crystal & case & theory & shortest C–Ir bond length between adsorbate and surface [angstrom] & maximum C-C bond length within the adsorbate [angstrom] \\
\hline
cyclo[C(CHCH3)CHCHCHCH] adsorbed on Ir(111) precovered with 3.9 N per nm² & 1.03 nm² cell & rev-vdW-DF2 & 2.14 & 1.52 \\